First-principles data

substitutional Al_Hf in a W(110)/m-HfO2(010)/W(110) stack with 5.6 excess O atoms per nm², 3.0 angstrom from the electrode's outer atomic plane at interface no. 1, inside monoclinic HfO2, bonding partners 6 O, 9.4×10¹³ per square centimetre
functional: GGA-PBEsol
remark: one site in one model; another form of the defect shifts it differently; only its sign was checked against measurements
shift of the electron barrier (positive if the effective work function rises): 0.07 eV

an O vacancy in a stack of amorphous Ta2O5 between TiN(001) electrodes, 2.1 Å from the electrode's outer plane at interface 2, at a site bonded to 2 Ta + 1 Ti, 8.6×10¹³ per cm²
functional: GGA-PBEsol
remark: one site in one model; the oxide holds a little charge at the Fermi level; only its sign was checked against measurements
shift of the electron barrier (positive if the effective work function rises): -0.06 eV

La_Al in the Mo(110)/a-Al2O3/Mo(110) stack with 6.2 excess O per nm², 2.4 Å from the electrode surface plane at interface 1, coordinated by 5 O, 8.9×10¹³ cm⁻²
functional: GGA-PBEsol
remark: one site in one model; only its sign was checked against measurements
shift of the electron barrier (positive if the effective work function rises): 0.03 eV

La-for-Si substitution in the TiN(001)/a-SiO2/TiN(001) stack (excess O: 1.7 nm⁻²), mixed N/O site (1 N, 3 O), 2.9 Å from the electrode's outermost plane at interface 1, 8.6×10¹³ cm⁻²
functional: GGA-PBEsol
remark: one site in one model; the defect moves or rebonds away from this site; another form of the defect shifts it differently; only its sign was checked against measurements
shift of the electron barrier (positive if the effective work function rises): -0.29 eV